Simulation summary

formula & space group & system & method & result & experimental value \\
\hline
L12 Fe3Pt & - & - & DFT-PBEsol & N(E) within ~0.4 eV of EF 1.239 states/eV per atom; spin polarisation in the vicinity of the Fermi level -29.04 %; highest spin magnetic moment among all atomic sites 2.604 μ_B & ordered moment 2.7 μB (ordered fcc, for Fe) \\
orthorhombic Y2AlSi2(100) surface & Immm & 8.1 Å thick & DFT-PBE & work function φ 3.63 eV & - \\
trigonal Li2HfF6(10-10) surface & P-31m & 17.2 Å thick & HSE06@PBE & calculated Eg 9.74 eV & - \\
trigonal Cd4Zn2S3Se3 & P3m1 & neutral missing Cd atom (site 3 of 4), 36-atom supercell, elemental reference states & DFT-PBEsol & formation enthalpy 2.96 eV & - \\